| compound | symmetry | system | method | remark | result |
|---|---|---|---|---|---|
| Li₂Sn₂BrCl₅ | P1, triclinic | - | GGA-PBEsol | - | VRH shear modulus G 7.19 GPa; polycrystalline Young's modulus (Hill) 18.91 GPa; Hill-averaged Poisson ratio 0.315; longitudinal sound velocity v_l (polycrystalline) 2.789 km s⁻¹; v_t (polycrystal) 1.449 km s⁻¹ |
| LiO₄Cl | I4̄2m, tetragonal | - | OFR2 | - | calculated energy gap 5.86 eV |
| Sn₂Si | Imma, orthorhombic | - | LDA | - | density of states N(E) averaged over approximately E_F ± 0.2 eV 0.110 states/eV per atom |
| Mo₃In | P4/mmm, tetragonal | on the lattice of Ta3In | SCAN | - | density of states N(E) averaged over approximately E_F ± 0.2 eV 0.639 states/eV per atom; average v_F 3.558 10⁵ m/s |
| Ag3SeF | R3 | on the lattice of Ag3SF | AK13 | - | relative permittivity ε_r (electronic contribution, averaged over directions) 6.227; direction-averaged n(0) 2.495 |
| InSbSTe₂ | C2/m, monoclinic | - | optB88-vdW | doubtful: it includes the strain energy of another functional's geometry | formation energy per atom -0.31 eV atom⁻¹ |
| AuSbTe | C2/c | - | GGA-PBEsol | - | formation energy per atom -0.12 eV atom⁻¹ |
| Al₂PSb | R3m, rhombohedral | -1.5% biaxial strain in the (10-10) plane | PET-OMAD-S+D3(BJ) (machine-learned potential) | - | V/N 23.3 Å^3/atom |
| Cd₂Zn₃Se₃Te₂ | R3m, rhombohedral | +1% biaxial strain in the (11-20) plane | r²SCAN | - | lowest ω_opt(Γ) (< 0 if imaginary) 25.81 cm^-1 |
| TaAgCu₄ | F4̄3m, cubic | - | r2SCAN-L | - | V/N 13.4 Å^3/atom |
| RbKZnO2 | I4mm | - | evGW0@r2SCAN | - | calculated energy gap 4.51 eV |
| MgCd₄O₅ | I4̄, tetragonal | -2.25% uniaxial strain along [001] | r²SCAN | without LO-TO splitting | highest phonon wavenumber at q = 0 (without LO–TO splitting) 517 cm^-1 |
| MgCuNiAl | F4̄3m, cubic | - | r²SCAN | - | electron-phonon coupling parameter 0.244; electron mean free path λ (300 K) 18.27 nm |
| Sc₃AlN₄ | I4/mmm, tetragonal | +1% biaxial strain in the (001) plane, other dimensions held | HSEsol | - | calculated minimum direct energy gap 1.332 eV |
| CdGaPSe | R3m, rhombohedral | - | HSE | - | calculated energy gap 1.48 eV |
| LiMgIrSn | F4̄3m, cubic | - | LDA | - | bulk modulus 119 GPa |